Formula & Symmetry & Case & Method & Remark & Result \\
\hline
first transition state in the aqueous cleavage of the Si-O bond of Si(OSiH3)2(CH3)-OSiH3 (a cluster model of a low-k organosilicate) by H3PO4 & - & 3 further explicit waters, etchant at 1 mol/L, associative path; at this point: Si-O forms & ωB97M-V/SMD//B3LYP-D4 & - & Wiberg bond order (WBO) of the silicon–oxygen bond to the leaving group 0.58; charge of the central Si in Knizia's intrinsic atomic orbital scheme 1.76 e; charge of the departing O atom in the intrinsic atomic orbital basis -1.02 e; Wiberg bond order of the Si–O bond being formed 0.30 \\
non-crystalline SiCN hydrogenated to 39 at.% H (cell formula Si$_{36}$N$_{22}$C$_{28}$H$_{54}$) & - & reaction Si-N + HCl → Si-Cl + H-N of one molecule with one Si-N bond, one representative 1.77 Å bond, attacked Si coordinated by 1 N and 3 C, leaving N by 3 Si at 113° and 119° to that bond & r2SCAN on r2SCAN+rVV10 geometries & barely checked against measurements; the glass is a bond-switching model; probably about 0.2 eV too low, to judge by coupled cluster on molecules; the highest of 2 saddles & ΔE‡ (relative to the separated gas molecule and glass) 1.37 eV; barrier to reaction from the molecule's energetically most favourable state beside the bond 1.56 eV \\
alpha-Si$_{3}$N$_{4}$ & - & Mg$_{i}$ & r2SCAN with HSE06 band edges & a lower state may be missing & ZPL energy for hole capture by the 0 charge state 4.38 eV; lattice relaxation energy for hole capture by the 0 charge state 1.98 eV; ⟨ħω⟩ (h⁺ capture, initial q = 0) 71 meV; lower bound on the HR factor for hole capture at charge 0 27.8; classical barrier for nonradiative hole capture in charge state 0 0.72 eV; luminescence band width at 300 K for capture of a hole by the defect with charge 0 0.94 eV \\
bare Ru(0001) & - & reaction [C2H5O]* + Hf(NMe2)4 → NMe2* + [C2H5O]Hf(NMe2)3 (Hf(NMe2)4 = tetrakis(dimethylamido)hafnium) at a full inhibitor layer of ethanol (bound by EtOH → C2H5O* + ½ H2; 5.7 per nm²), less one molecule per cell,, 1.57 nm² cell & optB88-vdW//r2SCAN+rVV10 & not checked against measurements & ΔE$_{rxn}$ (separated reactants → adsorbed products) -0.46 eV \\
product complex that precedes separation into MoHCl$_{4}$ and SiCl(NH$_{2}$)$_{3}$ in the vapor-phase MoCl$_{5}$ + SiH(NH$_{2}$)$_{3}$ reaction & - & doublet; second reactant: a molecular model of a hydride on nitride; surface modeled: silicon nitride & PW6B95-D3(BJ)//ωB97X-D3(BJ) & not checked against measurements & ΔH(298 K) relative to separated reactants -139.2 kJ/mol \\
WCl$_{4}$(AsH$_{3}$)⁻ + Cl dissociation channel of electron attachment to an isolated WCl$_{5}$(AsH$_{3}$) molecule & - & - & PBE0-D3(BJ)//ωB97X-D3(BJ) & not checked against measurements & thermochemical onset at 0 K 0.58 eV \\
gaseous NH2Br & - & name: bromoamine & binary-encounter-Bethe (BEB) theory on Hartree-Fock orbitals with an ωB97M-V threshold & not checked against measurements & σ$_{ion}$ (total, electron impact, 70 eV) 6.57 Å²; σ$_{ion}$ (total, electron impact, 100 eV) 6.30 Å²; σ$_{ion}$ (total, electron impact, 200 eV) 4.89 Å²; σ$_{ion}$ (total, electron impact, 500 eV) 2.82 Å²; σ$_{ion}$ (total, electron impact, 1000 eV) 1.69 Å² \\
Ti$_{3}$B$_{4}$ & No. 71 & - & RPBE & not checked against measurements & A$_{FS}$ (sum of spin-up and spin-down) 21.7 Å⁻²; average carrier speed at the Fermi level 4.34 ×10⁵ m/s; Fermi-level DOS per atom 0.333 states/(eV atom) \\
F on O's site in amorphous InGaZnO4 (cooled at 270 K/ps) & - & at an O site originally bonded to Ga at 1.88 Å, In at 2.18 Å, Ga at 2.22 Å, In at 2.30 Å, Fermi level at the conduction band minimum, against ½F2 and ½O2 & r²SCAN & a learned potential made the glass; not checked against measurements; one site in one model; may include the glass's own relaxation; in a larger cell the conduction band may take its electrons; includes a lasting rearrangement of the glass & formation energy in charge state -1 0.26 eV \\
polar orthorhombic (Pca21) ZrO$_{2}$ with Ce on 6.25% of the cation sites & - & (111) layer, +2% biaxial strain, one quasi-random Zr$_{30}$Ce$_{2}$O$_{64}$ structure, lowest polarization-inversion path found with no constraint on the path, 32 formula units & r2SCAN+rVV10 & not checked against measurements & ΔE$_{sw}$ (switching barrier) 17.0 meV per formula unit \\
amorphous InZnO_x (In/Zn = 2/1) & - & O atom (bonded to 3 In and 2 Zn; 3.88 Å from the defect) at interstitial H (charge -1; as a hydroxyl; nearest metals In at 2.5 Å, In at 2.8 Å, In at 2.8 Å, In at 3.1 Å and In at 3.4 Å) & HSE06 on r2SCAN geometries & such values missed their lab check; a learned potential made the glass; metals trap two of the electrons, and in HSE06 such forms are almost never as stable as charge +1; includes a lasting rearrangement of the glass & electric quadrupole coupling constant C_Q of the O-17 nucleus -0.86 MHz \\
(Y, Al) co-substituted perovskite SrTiO$_{3}$ (4 Y on Sr sites and 4 Al on Ti sites per 8 formula units) & - & P1, one SQS, σ$_{ij}$ = 0, pseudocubic frame with a ≤ b ≤ c & PBEsol on r2SCAN+rVV10 geometries & not checked against measurements & average BEC of Sr along a 2.55 e; mean strontium dynamical effective charge along the b axis 2.55 e; average Born effective charge of Sr along the c axis 2.68 e; average BEC of Y along a 3.94 e; mean yttrium dynamical effective charge along the b axis 4.05 e; average Born effective charge of Y along the c axis 3.87 e \\
pristine Cu(111) & - & ordered monolayer of the phosphonic acid C6H6F9O3P (R-PO(OH)2 → RPO3H* + ½ H2, R = 1H,1H,2H,2H-perfluorohexyl), surface density 2.6 molecules per nm², 1 in each cell & BEEF-vdW on rev-vdW-DF2 geometries & not checked against measurements & per-molecule reaction energy ΔE$_{r}$ (from the uncoated surface and gaseous reactant, ΔE$_{r}$ < 0 favorable) -1.06 eV; bare-substrate work function 4.99 eV \\
reaction Ti(CH3NCH2)* → Ti* + CH3NCH2* on Al-terminated γ-TiAl(110) & - & - & rev-vdW-DF2 & this method missed its lab check; the surface itself rearranges; a much lower path may exist & forward activation barrier from the adsorbed reactant 1.69 eV \\
bare W(110) surface & - & reaction Si(OH)(OtBu)3 → Si(OtBu)3* + OH* (Si(OH)(OtBu)3 = tris(tert-butoxy)(hydroxy)silane), 1.13 nm² surface unit cell, gas-phase pressure of 10 Pa & transition-state theory on r2SCAN+rVV10 & this method missed its lab check on sticking probabilities; crowded by its periodic images; the adsorbed molecule has a nearly broken bond; the saddle may be that of another motion & log10 of the attempt frequency for reaction from the adsorbed state in s⁻¹ at 250 °C 12.8; log10 of the rate constant from the adsorbed state in s⁻¹ at 250 °C 11.9 \\
amorphous oxide with a metal composition of In:Ga:Zn = 2:1:1 & - & O atom (neighbours Ga at 1.96 Å (which has 5 O), In at 2.03 Å (5 O), In at 2.18 Å (5 O), In at 2.35 Å (6 O)), defect-free, melt-quenched sample 1, broadened by 1 eV, energy scale aligned to the experimental peak of ZnO & LAK with a full core hole on r2SCAN geometries & not checked against measurements; a learned potential made the glass & O K-edge absorption cross section at the 1st of 5 peaks 0.71 Mb; σ$_{peak}$ (O K-edge, 2nd of 5 peaks) 0.85 Mb; σ$_{peak}$ (O K-edge XAS, peak 3 of 5) 0.82 Mb; σ$_{peak}$ (O K-edge, peak 4 of 5) 0.67 Mb; σ$_{peak}$ (O K-edge, peak 5 of 5) 0.47 Mb \\